single Ag dopant replacing a host atom 2.2 Å under the Nb(110) surface | rev-vdW-DF2 (remark: this method missed its lab check on pure metals) | substitution energy (Ag taken from solid Ag, Nb returned to solid Nb): 1.01 eV | segregation energy (from the like site 4.6 Å deep, negative if this site is favored): 0.54 eV
Si-terminated CoSi2(111) surface with one Si atom at 1.5 Å depth replaced by I | rev-vdW-DF2 (remark: this method missed its lab check on pure metals; the thin clean slab is slightly more stable with its upper planes slid; metastable, as the impurity lies over 1 eV lower away from the site) | substitution energy (I taken from gaseous HI minus ½ H2, Si returned to solid Si): 3.20 eV | segregation energy (from the like site 6.1 Å deep, negative if this site is favored): -0.09 eV
Ga in place of one Si atom 4.5 Å below the Si-terminated hexagonal MoSi2(10-11) surface | r²SCAN+rVV10 on rescaled rev-vdW-DF2 geometries (remark: the same calculation in rev-vdW-DF2 missed its lab check on pure metals) | substitution energy (Ga taken from gaseous GaH3 minus 3/2 H2, Si returned to solid Si): -1.08 eV
one boron atom incorporated in delta-phase Ni2Si at the nickel lattice site 3.8 Å below the (100) surface terminated by nickel, indexed with b < a < c, B off-site after relaxation | r²SCAN+rVV10 on rescaled rev-vdW-DF2 geometries (remark: the same calculation in rev-vdW-DF2 missed its lab check on pure metals; the clean slab may be magnetic) | substitution energy (B taken from gaseous BH3 minus 3/2 H2, Ni returned to ferromagnetic solid Ni): 0.19 eV